First-principles data

amorphous In-Ga-Zn oxide (In:Ga:Zn = 4:1:1), In atom (bonded to 6 O; 3.79 Å from the defect) at interstitial H (charge -1; as H on metal; nearest metals In at 1.8 Å, In at 2.1 Å, Zn at 2.2 Å, Zn at 2.8 Å and Ga at 3.0 Å)
functional: HSE06 on r2SCAN geometries
remark: such values missed their lab check, which had only other elements; a learned potential made the glass; the structure isn't a minimum in HSE06; usually not the lowest form at this charge
C_Q(¹¹⁵In): 361 MHz

amorphous-phase GeS<sub>2</sub>, reaction Ge-S + HF → Ge-F + H-S of one molecule with one Ge-S bond, scission of a representative 2.27 Å bond, with 4 S around the attacked germanium and 2 Ge subtending 82° at the leaving sulfur
functional: transition-state theory on r2SCAN+rVV10
remark: not checked against measurements; a learned potential made the glass; no tunnelling or back reaction
log10(A/s⁻¹) at 25 °C (ZPE term included in A): 13.5
decadic logarithm of the rate coefficient in s⁻¹ for a molecule in the site neighbouring the bond at 400 °C: 3.9
log10 of the number of reactions per bond per second at 400 °C when equilibrated with the gas at 1 bar: -0.8
log10(A/s⁻¹) at 400 °C (ZPE term included in A): 13.2
decadic logarithm of the rate coefficient in s⁻¹ for a molecule in the site neighbouring the bond at 900 °C: 7.8
log10 of the number of reactions per bond per second at 900 °C when equilibrated with the gas at 1 bar: 2.4